Simulation summary

Q: What does optB88-vdW//rev-vdW-DF2 give for the dissociation of adsorbed CH<sub>3</sub>C(O)<sub>2</sub>CHC(CH<sub>3</sub>)O into adsorbed acetylacetonate and adsorbed O on Mo(111) (acac: acetylacetonate) (remark: the same calculation in rev-vdW-DF2 missed its lab check)?
A: The energy barrier for the surface reaction from the adsorbed initial state is 0.41 eV.

Q: What does r2SCAN molecular dynamics give for one impact of a neutral 5 eV H atom on bare W(110) (incident along the normal, aimed at a point 0.1 Å from the highest W atom, on a line that passes 0.10 Å from W at the top and 1.48 Å from W 2.1 Å below the top, slab at 0 K, depths below the host's highest atom, negative above it) (remark: one trajectory, not a mean; leaves out the loss to the electrons, which may be larger)?
A: The projectile depth d(t = 10.5 fs) is -2.48 angstrom.